Calculations on lithium ozonide (LiO₃) (space group Imm2) with HSE06 hybrid DFT yield an average DOS within approximately ±0.4 eV of the Fermi level of 0.133 states/eV per atom.

Calculations on Rh₃Pd₃Zn₃InGa₂ (space group Cmm2) with HSEsol yield an average DOS within approximately ±0.4 eV of the Fermi level of 0.247 states/eV per atom.